Simulation summary

Crystal & Case & Functional & Remark & Nearest-neighbour distance from the molecule's H to surface C [angstrom] & Bader net charge of the adsorbate [e] \\
\hline
clean (001) surface of C54-TiSi$_{2}$ & H2 adsorbed on a full inhibitor layer of acetylacetone (enol) (bound by Hacac → C5H7O2* + H*; 2.6 per nm²), A = 1.57 nm² per cell & r2SCAN+rVV10 & the slab has a lower form & 2.98 & 0.00 \\